WSe$_{2}$ (2H, freestanding monolayer, 2% biaxial tension) with F in place of one Se atom was studied in r2SCAN+rVV10 (remark: not checked against measurements), where its E$_{form}$ (neutral, F$_{2}$(g) and Se(s) reservoirs) equals -0.41 eV. Within HSE, Ge adatom on a freestanding 2H-MoTe$_{2}$ monolayer (remark: not checked against measurements) is found to have a formation energy when neutral (from diamond-structure Ge) of 2.74 eV. Within r2SCAN+rVV10, Ga adatom on a freestanding 2H-WS$_{2}$ monolayer (remark: depends on the cell's size; not checked against measurements) is found to have a charge-neutral formation energy relative to the elemental solid of Ga of 1.98 eV. Nb on Mo's site beside P on S's site in free-standing monolayer 2H-MoS2 was studied in r2SCAN+rVV10 (remark: a lower bound, as the guest's own compounds aren't counted; not checked against measurements), where its formation energy when neutral (Mo-rich, with Nb from bcc Nb and P from black P) equals 0.33 eV and its formation energy when neutral (S-rich, with Nb from bcc Nb and P from black P) equals -1.06 eV. Si on Sn's site in free-standing monolayer SnSe (puckered) was studied in r2SCAN+rVV10 (remark: not checked against measurements), where its formation energy when neutral (from diamond-structure Si and α-Sn) equals 1.06 eV.